Calculated properties

Ba3MgIr2O9 in P-3m1, trigonal by r2SCAN meta-GGA => cell volume per atom 13 Å³/atom
K3Sb4O10(BO3) in P-1, triclinic by r2SCAN meta-GGA => 2p orbital population per B atom (occupied states) 1.1, normalized first moment of the occupied B 2p projected density of states about the VBM -4.38 eV, 2p orbital population per O atom (occupied states) 5.1, normalized first moment of the occupied O 2p projected density of states about the VBM -2.31 eV
C3H9NO3S in P212121, orthorhombic by r2SCAN+rVV10 => 2p orbital population per N atom (occupied states) 3.7, normalized first moment of the occupied N 2p projected density of states about the VBM -7.00 eV, 3p orbital population per S atom (occupied states) 1.5, normalized first moment of the occupied S 3p projected density of states about the VBM -5.87 eV
K3FeF6 in Fm-3m by r2SCAN+U => mean atoms-in-molecules (AIM) charge on K 0.91 e, mean atoms-in-molecules (AIM) charge on Fe 2.13 e, mean atoms-in-molecules (AIM) charge on F -0.81 e
Nb3Ru4Cu in I4/mmm, tetragonal by r2SCAN meta-GGA => minimum Nb–Ru interatomic distance 2.62 angstrom, minimum Ru–Cu interatomic distance 2.70 angstrom
HfRu6Al5 in Immm, orthorhombic by r2SCAN meta-GGA => ε″ (interband, 3 eV) 11, ε″ (interband, 5 eV) 9.3
Ta2MnAl3 in R-3m, rhombohedral by r2SCAN meta-GGA => elastic stiffness constant C11 323 GPa, elastic stiffness constant C12 77.1 GPa, elastic stiffness constant C13 80.8 GPa, elastic stiffness constant C33 327 GPa, elastic stiffness constant C44 129 GPa, elastic stiffness constant C14 1.2 GPa
LaInGe2 in P42mc, tetragonal by r2SCAN meta-GGA => enthalpy of formation -0.5 eV atom⁻¹
YAg3Ni4O12 in Im-3, cubic by r2SCAN+U => CIELAB lightness 62, a* coordinate in CIELAB color space 0.00, colour coordinate b* -3, C* value in CIELAB color space 3
ScCrF5 in P21/c by r2SCAN+U => mean Bader atomic volume of scandium 8.1 Å^3, mean Bader atomic volume of chromium 12.4 Å^3, mean Bader atomic volume of fluorine 16.2 Å^3
Rb2NaAgBr4 in Imma, orthorhombic by r2SCAN+rVV10 => enthalpy of formation -1.5 eV atom⁻¹
HgBeO2 in I-42d by r2SCAN meta-GGA => mean Bader atomic volume of mercury 17.3 Å^3, mean Bader atomic volume of beryllium 1.4 Å^3, mean Bader atomic volume of oxygen 12.3 Å^3
Sc4Ti2Ge3N3 in C2/c, monoclinic by r2SCAN meta-GGA => 3d orbital population per Sc atom (occupied states) 1.7, occupied Sc 3d band centre relative to E_F -2.89 eV, 3d orbital population per Ti atom (occupied states) 2.7, occupied Ti 3d band centre relative to E_F -2.68 eV, 4s orbital population per Ge atom (occupied states) 1.5, occupied Ge 4s band centre relative to E_F -8.81 eV
BaLaPt8B2 in P6/mmm, hexagonal by r2SCAN meta-GGA => principal component of the electric field gradient at the barium site 21.7 ×10²¹ V/m², EFG asymmetry parameter η at the Ba site 0.00, size of the Ba NMR quadrupolar coupling C_Q 124 MHz, maximum barium nuclear quadrupole resonance (NQR) frequency 61.9 MHz, principal component of the electric field gradient at the lanthanum site 18.6 ×10²¹ V/m², EFG asymmetry parameter η at the La site 0.00
ordered Hf0.5Ti1.5N in P-3m1, trigonal by r2SCAN meta-GGA => enthalpy of formation -1.4 eV atom⁻¹
Li2Zr2Ni2GaAl in P-4m2, tetragonal by r2SCAN meta-GGA => size of the Ni NMR quadrupolar coupling C_Q 2.06 MHz, maximum nickel nuclear quadrupole resonance (NQR) frequency 1.18 MHz, principal component of the electric field gradient at the gallium site 0.30 ×10²¹ V/m², EFG asymmetry parameter η at the Ga site 0.00, size of the Ga NMR quadrupolar coupling C_Q 1.24 MHz, maximum gallium nuclear quadrupole resonance (NQR) frequency 0.619 MHz